We ran MACE-MPA-0+D3(BJ) (machine-learned potential) on Mg2Zn2SnSiO8 (#44) and found that its K_0 is 163 GPa.
When Pt3PdSi2 (#21) is calculated with PET-OMat-S (machine-learned potential), the K_0 is 186 GPa.